bare Ru(0001), C atom (in C14H16Ru; bonded to H, 2 C and Ru, and to Ru of the surface) of reacted Ru(EtCp)2 (split into C14H16Ru (on Ru) and 2 × H (on Ru)), coverage 0.99 per nm² by r2SCAN on r2SCAN+rVV10 geometries (remark: other products may be lower) => atoms-in-molecules (AIM) charge on C in the ground state -0.28 e, Bader charge on core-ionised C, counting the hole's positive charge -1.23 e, change in adsorbate Bader electron population from the ground state to the core-hole state (overestimates electron transfer) 0.69
α-cristobalite SiO2(101) surface with 4.9 single silanol groups per nm², C atom (in C6H18N3O3Sn; bonded to 3 H and N; one of 5 alike) of the adsorbed product of the step O-Sn(NMe2)3* + O3 → O-Sn(NMe2)2(NMeCH2-OOOH)* (earlier: Sn(NMe2)4 binds at O-H and loses NMe2 as HNMe2), θ = 0.61 nm⁻² by r2SCAN on r2SCAN+rVV10 geometries (remark: the product may have lower forms) => atoms-in-molecules (AIM) charge on C in the ground state 0.34 e, Bader charge on core-ionised C, counting the hole's positive charge -0.78 e, change in adsorbate Bader electron population from the ground state to the core-hole state (overestimates electron transfer) 0.07, max–min spread in initial-state C 1s chemical shifts among like atoms 0.54 eV
a-InGaZnO4 (6.9 OH/nm²), C atom (bonded to H, 2 C and Hf; one of 5 alike) of intact adsorbed HfCp(NMe2)3, θ = 0.86 nm⁻² by r2SCAN on r2SCAN+rVV10 geometries (remark: one small patch, and a learned potential made the glass; the surface is metastable, as it has a lower form) => atoms-in-molecules (AIM) charge on C in the ground state -0.25 e, Bader charge on core-ionised C, counting the hole's positive charge -1.28 e, change in adsorbate Bader electron population from the ground state to the core-hole state (overestimates electron transfer) 0.10, max–min spread in initial-state C 1s chemical shifts among like atoms 0.20 eV
amorphous Al2O3 bearing 7.2 fluorine atoms per square nanometer, C atom (bonded to 3 H and O) of intact adsorbed MeOH, θ = 0.90 nm⁻² by r2SCAN on r2SCAN+rVV10 geometries (remark: one small patch, and a learned potential made the glass; the surface is metastable, as it has a lower form) => atoms-in-molecules (AIM) charge on C in the ground state 0.40 e, Bader charge on core-ionised C, counting the hole's positive charge -0.63 e, change in adsorbate Bader electron population from the ground state to the core-hole state (overestimates electron transfer) 0.09